First-principles data

According to LDA, a neutral Te vacancy in Pd2AuTe6 [P-31m] (27-atom cell) (remark: doubtful: the cells may differ in a second way, such as a distortion that only some of them made, so their differences needn't come from the stated change) has a N(E) within ~0.4 eV of E_F of 0.468 states/eV per atom.
At the HSE06 level, W₇Ag(100) surface [#65] (d_slab = 7.9 Å) shows a calculated bandgap of 0.00 eV.
At the LDA level, Hf₅Ga(010) surface [#65] (d_slab = 6.5 Å) (remark: doubtful: it includes the strain energy of another functional's geometry) shows a surface energy σ of 2.18 J/m^2.
According to r2SCAN-L, the point defect W_Ti in ZrTiGe [#139] (1 out of 10) has a N(E) within ~0.4 eV of E_F of 0.873 states/eV per atom.
At the r2SCAN level, Ni substituting for Pd in PdGa5 [I4/mcm] (1 in 4) shows a cell parameter a of 6.390 Å, a c of 9.844 Å, an average bond length at the dopant site (10 nearest neighbors) of 2.573 Å and a per-atom volume change ΔV/V_0 of -1.895 %.
According to LDA, the point defect Ti_Zr in L21 ZrCo₂Al (1 out of 8) has a N(E) within ~0.4 eV of E_F of 0.716 states/eV per atom, a spin polarization around the Fermi energy of 13.60 %, a M_tot per cell of 5.287 μ_B and a largest atomic spin magnetic moment of 0.367 μ_B.
According to r2SCAN, a (10-10) film of Sc₃Ru₂Ir (≈8-Å-thick layer, film plane {211} in the underlying cubic frame) has a work function φ of 3.69 eV.
At the r2SCAN level, the point defect B_O in La₃GaO [#221] (1 out of 8) shows a N(E) within ~0.4 eV of E_F of 0.608 states/eV per atom.
At the HISS level, Sr₂MnTeO₆ [#87] (remark: not the ground state) shows a magnetization M of 0.50 μB per atom.
According to HISS, Ru₄Ni [#71] has a N(E) within ~0.2 eV of E_F of 0.626 states/eV per atom.
According to r2SCAN, CsCl-type ScAu(110) surface (d_slab = 14.2 Å) (remark: doubtful: the cells may differ in a second way, such as a distortion that only some of them made, so their differences needn't come from the stated change) has an average nearest-neighbour interatomic distance of 2.850 Å and a shortest nearest-neighbor distance of 2.803 Å.
At the r2SCAN level, MgSc₂B₆ [#191] shows a cell parameter a of 5.405 Å, a c of 3.518 Å, a density of 3.341 g cm⁻³, an average nearest-neighbour interatomic distance of 2.029 Å and a shortest nearest-neighbor distance of 1.784 Å.
At the PBEsol level, La₄AsTe₃(101̄0) surface [#166] (d_slab = 3.8 Å) shows a N(E) within ~0.2 eV of E_F of 1.048 states/eV per atom.
According to r2SCAN, La₂Ir₂AlGa₂ [#8] has a v_t (polycrystal) of 2.024 km s⁻¹ and a Debye temperature derived from elastic moduli of 246.0 K.
At the HSE06 level, ordered Ta₂W₀.₅Mo₂.₅(110) surface [#123] (d_slab = 6.8 Å) shows a work function φ of 4.76 eV.
At the HSE06 level, Ir substituting for Pt (next to 4 Ge, 3 Pd and 3 Pt) in PdPt2NiGe2 [P3m1] (1 in 12) shows a ΔE_sub of 0.50 eV.
At the vdW-DF3-opt2 level, Hf₂PdCu₂(101) surface [#127] (d_slab = 12.3 Å) shows a work function φ of 4.05 eV.
At the HSE12 level, AgZnGaTe₃(010) surface [#8] (d_slab = 4.3 Å) shows a calculated minimum direct band gap of 2.834 eV.
At the HSE06 level, the neutral point defect Vac_Ga (next to 2 Ga, 6 Zn and 4 Zr) in Zr₂Zn₃Ga₃ [#47] (32 atoms per supercell) shows a N(E) within ~0.4 eV of E_F of 0.269 states/eV per atom.
At the LDA level, Pt₄Ag(001) surface [#12] (d_slab = 6.0 Å) (remark: doubtful: it includes the strain energy of another functional's geometry) shows a surface energy σ of 2.37 J/m^2.
At the r2SCAN level, the neutral point defect Si_Ti in ZrTiSi [#157] (27-site supercell, all Δμ = 0 relative to the elemental phases) shows a ΔE_f of 0.91 eV.
According to HSE06, a neutral As-on-S antisite in La8AsTe4S3 [R-3m] (32-atom cell, from the pure elements) (remark: doubtful: it includes the strain energy of another functional's geometry) has a ΔE_f of 0.79 eV.
At the PBEsol level, BiSb₃V₄O₁₆ [#3] (remark: doubtful: the cell and its end members may not have kept one structure) shows a ΔH_mix relative to BiVO₄ (Pbcn) and SbVO₄ (Pbcn) of 0.950 meV/atom.
According to SG4, the point defect In_Ag (site 3 of 3) in Ag₂Cu [#12] (1 out of 24) has a N(E) within ~0.4 eV of E_F of 0.284 states/eV per atom.
According to EV93, YWN₃(001) surface [#63] (d_slab = 12.0 Å) has a CBM depth below vacuum of 4.17 eV.
According to PBEsol, HfTiPt₃Ni₃ [#69] has a ΔH_mix relative to Ti₂Pt₃Ni₃ (Pmmm) and Hf₂Pt₃Ni₃ (Pmmm) of 9.837 meV/atom.
According to r2SCAN+rVV10+SOC, TaMoSe₄ [#51] (remark: doubtful: it includes the strain energy of another functional's geometry) has an E_form of -0.83 eV/atom.
According to SG4, Zr₂Ti₃Ir [#166] has a N(E) within ~0.4 eV of E_F of 1.141 states/eV per atom.
At the SevenNet-0 (machine-learned potential) level, Au₇Cd₂Ga₂ [#12] shows a frequency of the highest optical mode at Γ in the computed cell of 148.6 cm-1.
According to SG4, C substituting for B (10-fold site) in Mo5B3 [Fmmm] (1 in 12) has a N(E) within ~0.4 eV of E_F of 0.525 states/eV per atom.
According to r2SCAN, the point defect Bi_Si in β-Lu₂Si₂O₇ (1 out of 8) has a M_tot per cell of 1 μ_B and a largest atomic spin magnetic moment of 0.355 μ_B.
According to optB88-vdW, the neutral point defect Baᵢ in Ba₂BiNbO₆ [#146] (30-site supercell, all Δμ = 0 relative to the elemental phases) (remark: doubtful: it includes the strain energy of another functional's geometry) has a ΔE_f of 1.74 eV.